Computed values

Within r2SCAN+rVV10 on rescaled r2SCAN geometries, migration of the Ar interstitial in PtAl2 (space group No. 225) (resting state: Ar_Pt + kicked-out Pt) (remark: not checked against measurements; the lowest interstitial has a host atom off its site, which may take a high barrier to reach; in the undisturbed crystal it would dissolve less, bind to vacancies much more strongly and perhaps move faster; reaching this path from the most stable site may cost more) is found to have a migration energy for three-dimensional diffusion excluding zero-point energy of 1.74 eV.
Within RPBE, migration of the P interstitial in Co (space group No. 194) (spin-polarized, FM order) (remark: not checked against measurements) is found to have a migration energy for three-dimensional diffusion excluding zero-point energy of 0.67 eV and a zero-point-corrected energy barrier to three-dimensional migration of 0.66 eV.